Simulation summary

gaseous CoClBr⁻, triplet, anion of: bromochlorocobalt by ωB97X-D3(BJ) -> Hirshfeld charge on the Co atom -0.10 e, Hirshfeld charge on the Cl atom -0.45 e, Hirshfeld charge on the Br atom -0.46 e, Hirshfeld spin population on the Co atom 1.93, Hirshfeld spin population on the Cl atom 0.04, Hirshfeld spin population on the Br atom 0.03
initially bare bixbyite In2O3(111), after replacing 3.4 O per nm² by S, reaction O(surface) + H2S(g) → S(surface) + H2O(g), 1.78 nm² supercell by RPBE//r2SCAN+rVV10 (remark: not checked against measurements) -> mean reaction energy (from zero up to this coverage) -1.01 eV, mean reaction energy (from 1.7 per nm² up to this coverage) -0.91 eV
isolated neutral Ar–Hf atom pair, spin-polarized (unrestricted), lowest state found by scalar-relativistic r2SCAN -> expectation value of S² (0.7 Å apart) 0.00, expectation value of S² (0.8 Å apart) 0.00, expectation value of S² (0.9 Å apart) 0.00, expectation value of S² (1 Å apart) 2.01, expectation value of S² (1.1 Å apart) 1.00, expectation value of S² (1.2 Å apart) 1.01
cubic InP [F$\bar{4}$3m], uniaxial deformation normal to the (100) planes, Poisson effect suppressed by RPBE (remark: not checked against measurements) -> ideal strength in uniaxial strain (first peak of the true stress) 15.2 GPa, engineering tensile strain at the peak stress 36 %
m-HfO$_{2}$($\bar{1}$11) surface without adsorbates, band of the skeletal bend at Mo bonded to Cl and four O (mixed with the skeletal bend at Hf bonded to seven O; one mode per cell) at the reacting site after the step MoO2Cl2 → MoO2Cl* + Cl*, 1.3 nm² surface cell by r2SCAN+rVV10 (remark: the product may have lower forms) -> share of the named motion in the band 41 %
isolated neutral He–F atom pair, lowest state identified, atoms colliding head-on, vs. initial relative kinetic energy by scalar-relativistic PBE0 (remark: not checked against measurements) -> distance of closest approach (at 1 eV) 1.375 Å, distance of closest approach (at 3 eV) 1.122 Å, distance of closest approach (at 10 eV) 0.831 Å, distance of closest approach (at 30 eV) 0.563 Å, distance of closest approach (at 100 eV) 0.3812 Å, distance of closest approach (at 300 eV) 0.2484 Å
Ru(0001), with a quarter layer of O in hcp hollows (2×2), surface Ru atom (bonded to H, O and 9 Ru, and to Ge of the adsorbate; 1.0 Å below the adsorbate-free surface's top heavy atom) beside reacted GeH4 (split into GeH3 (on Ru) and H (on Ru)), coverage 0.99 per nm² by RPBE ΔSCF on r2SCAN+rVV10 geometries (remark: its lab check passed, but had no case like this; other products may be lower) -> core-level Ru 3d5/2 binding energy (from the Fermi level, calibrated to one measured line) 280.00 eV, core-level Ru 3d5/2 binding-energy shift (relative to the substrate's own line) 0.00 eV
an O vacancy holding two H in amorphous Ga-Zn oxide (Ga:Zn = 1:5), mean over sites by HISS (remark: a learned potential made the glass; not checked against measurements) -> transition level below conduction band (+2/0) 0.34 eV, transition level below conduction band (+2/0, after any downhill hop at each charge) 0.35 eV
Al2O3 on Ga-terminated GaAs(001), Al atom (bonded to 4 O at 1.74 to 1.82 Å; 6.5 Å into the amorphous Al2O3 from the interface) in a stack by HSE06 ΔSCF (remark: atoms' shifts narrowly missed their lab check; one small model of the interface; the frozen core made Al's shifts 12% off in test molecules) -> core-level Al 2p binding-energy shift (relative to the mean line inside the amorphous Al2O3) -0.04 eV
alpha-quartz SiO$_{2}$, phosphorus at the oxygen position, charge +1, spin 1, about C1 symmetry, nucleus: O with 2 Si at 1.59 to 1.62 Å, 3.09 Å from the atom with the most spin by hybrid DFT (HSE06) (remark: the ground state is unsure) -> net p spin on the atom (in its PAW sphere) 0.028 electrons
CH$_{3}$C(CH$_{2}$)OH adsorbed on Si-terminated MnP-type RhSi(011) (axes b < a < c) by r2SCAN+rVV10//rev-vdW-DF2 (remark: the same calculation in rev-vdW-DF2 missed its lab check on binding energies) -> harmonic free energy of adsorption at 10 Pa (200 °C) -0.02 eV, harmonic free energy of adsorption at 10 Pa (300 °C) 0.24 eV, harmonic free energy of adsorption at 10 Pa (400 °C) 0.49 eV
F/Mo$_{5}$Si$_{3}$(110) adlayer system with atomic F on the Si termination, supercell area of 1.01 nm² by optB88-vdW//rev-vdW-DF2 (remark: not checked against measurements; the surface itself rearranges; may be far too high, as forms that rebuild the surface were set aside) -> mean formation energy per adsorbate (16.9 per nm², against F2(g)) -3.57 eV
adsorbed NH$_{3}$ on the silicon-terminated (210) surface of TiSi (indexed with b < c < a) by optB88-vdW//rev-vdW-DF2 (remark: the same calculation in rev-vdW-DF2 missed its lab check) -> adsorption energy (negative if bound) -1.21 eV
reduced-density amorphous InGaZnO$_{4}$ (ρ = 4.75 g cm⁻³), In atom (bonded to 6 O at 2.06 to 2.56 Å), non-defective cell, melt-quench realization 1 by HSE06 on r2SCAN geometries (remark: such values missed their lab check, which had only other elements; a learned potential made the glass) -> quadrupole coupling C_Q of ¹¹⁵In 379 MHz
Co(0001) (FM state) with Si on one Co site 1.9 Å deep by BEEF-vdW on rescaled rev-vdW-DF2 geometries (remark: the same calculation in rev-vdW-DF2 missed its lab check on pure metals) -> substitution energy (Si taken from solid Si, Co returned to ferromagnetic solid Co) -0.70 eV, segregation energy (from the like site 4.0 Å deep, negative if this site is favored) 0.14 eV
porous OSG (SiCOH) with CH3/Si = 2/3 (Si$_{27}$C$_{18}$O$_{45}$H$_{54}$ cell), one CH4 molecule, diffusion bottleneck in a single cell, its center 2.66 Å from the closest atom of the guest-free glass, closest contact d(H···H) = 2.25 Å by r2SCAN+rVV10 (remark: not checked against measurements; the glass is a bond-switching model; one of the path's saddles is unconfirmed, so the barrier may be too low) -> barrier to permeation (highest point of the easiest path through the glass, relative to the free gas) -0.14 eV, barrier to diffusion (highest point of the easiest path through the glass, relative to the lowest site) 0.13 eV, zero-point correction to the barrier to permeation 0.03 eV
non-crystalline In-Zn oxide of metal composition In:Zn = 1:2, In atom (neighbours O at 2.09, 2.10, 2.12, 2.15 and 2.20 Å; nearest metal Zn at 2.87 Å; 2.54 Å from the defect) at interstitial H (charge 0; as H on metal; nearest metals Zn at 2.2 Å, In at 2.5 Å, In at 2.6 Å, In at 2.9 Å and Zn at 3.0 Å) by DFT (r2SCAN) (remark: a learned potential made the glass; the structure isn't a minimum in HSE06; this form is never the stable one in HSE06) -> net s spin on the atom (in its PAW sphere) -0.004 electrons, net p spin on the atom (in its PAW sphere) -0.004 electrons, net d spin on the atom (in its PAW sphere) 0.002 electrons
(110) surface of molybdenum with a 2×1 superstructure of oxygen in threefold hollows at half-monolayer coverage, C atom (in C6H6Mo; bonded to H, 2 C and Mo; one of 6 alike) of reacted Mo(C6H6)2 (split into C6H6Mo (on Mo and O) and C6H6 (with no bond to the surface)), areal coverage of 0.89 per square nanometer by RPBE ΔSCF on r2SCAN+rVV10 geometries (remark: not checked against measurements; other products may be lower) -> core-level C 1s binding-energy shift (relative to C bonded to H, 2 C and Mo in gaseous Mo(C6H6)2, after adding the adsorbate-free surface's work function) -0.36 eV
orthorhombic ScFeB$_{4}$ [Pbam], with b the longest axis and c the shortest by DFT (r2SCAN) -> lattice constant a 5.748 Å, lattice constant b 11.098 Å, lattice constant c 3.220 Å
isolated neutral Ni–Re atom pair, lowest state identified, atoms colliding head-on, vs. initial relative kinetic energy by scalar-relativistic CCSD(T) (remark: not checked against measurements; lacks spin-orbit coupling, which matters here; less sure, as one determinant describes the pair poorly) -> distance of closest approach (at 1 eV) 1.814 Å, distance of closest approach (at 3 eV) 1.702 Å, distance of closest approach (at 100 eV) 1.067 Å
cubic Ta [Im$\bar{3}$m], fully relaxed (123)[11$\bar{1}$] shear deformation by DFT (r2SCAN) (remark: not checked against measurements; the functionals may not fail in the same way) -> engineering shear strain at the peak stress 9.6 %
gas-phase dissociative ionization e⁻ + IrCp(CO)(OH2) → Ir(CO)(OH2)⁺ + Cp + 2 e⁻ by r2SCAN-D4//ωB97X-D3(BJ) (remark: not checked against measurements) -> thermochemical threshold energy at 0 K 10.56 eV
cubic WN [Pm$\bar{3}$m], aluminum at the nitrogen position, chemical potentials bounded by the elemental phases or spontaneous vacancy formation, competing compounds not considered by optB86b-vdW on r2SCAN geometries (remark: not checked against measurements) -> solution energy (W-rich, Al from bulk Al) 0.26 eV, solution energy (N-rich, Al from bulk Al) 1.34 eV
gas-phase electron-impact dissociative ionization e + NbO$_{2}$F → NbOF⁺ + O + 2e by r2SCAN-D4//ωB97X-D3(BJ) (remark: not checked against measurements) -> thermochemical threshold energy at 0 K 14.95 eV